Calculated properties

Compound	Theory	Remark	log10(k∞/s⁻¹) at 200 °C	log10(k∞/s⁻¹) at 300 °C	log10(k∞/s⁻¹) at 400 °C
gas-phase reaction SnH3(iBu) → SnH4 + Me2C=CH2	transition-state theory on CCSD(T)//PBE0-D3(BJ)	not checked against measurements	-22.5	-16.2	-11.9